DFT results

With PBE+D3(BJ), we obtain for an atomically thin sheet of alpha-SnO (2 layers) an electron affinity of 3.49 eV. Experiment gives SnO (P4/nmm) an electron affinity of 3.8 eV (printed film about 4 nm thick, UPS).

Calculations on a tetragonal CuPN2(110) slab (I-42d, tetragonal) (9.3 Å film) with PBE+D4 yield an electron affinity of 4.07 eV.